Computed values

## wurtzite AlN (space group P6_3mc), boron dopant on an aluminum site neighboring a carbon dopant on a nitrogen site, charge +2, spin 1/2, about Cs symmetry, nucleus: Al with 3 N at 1.85 to 1.89 Å and 1 C at 2.33 Å, 2.33 Å from the atom with the most spin, mean of 2 alike
DFT-HSE06 results
remark: the isotropic part lacks core polarization
²⁷Al isotropic hyperfine coupling constant: 16.7 MHz
²⁷Al dipolar hyperfine coupling b (A∥ = a_iso + 2b): 7.37 MHz

## alpha-Al2O3, cobalt dopant on an aluminum site, charge -1, spin 3/2, about C3 symmetry, nucleus: Al with 6 O at 1.86 to 1.98 Å, 3.44 Å from the atom with the most spin, mean of 3 alike
DD-PBE0 on HSE06 geometries results
remark: the isotropic part lacks core polarization
²⁷Al isotropic hyperfine coupling constant: 0.68 MHz
²⁷Al dipolar hyperfine coupling b (A∥ = a_iso + 2b): 0.52 MHz